At the r²SCAN+rVV10 level, RbAg2IrCl8 (P-1) shows a states at the Fermi level of 0.44 per eV per atom.
According to r2SCAN, YScInAl (P4mm) has a quadrupole coupling size (Al) of 0.257 MHz and a highest NQR line (Al) of 0.077 MHz.
At the r2SCAN level, Na2PaNpO6 (P21/c) shows an electron mass (at 14° from a) of 47 m_e.
At the r2SCAN level, ZnSc2F8 (C2/m) shows a bulk over shear modulus of 2.17, a longitudinal sound speed of 6.10 km/s, a transverse sound speed of 3.26 km/s, a mean sound speed of 3.64 km/s, a Debye temperature of 472 K and a minimum lattice thermal conductivity of 1.3 W/(m K).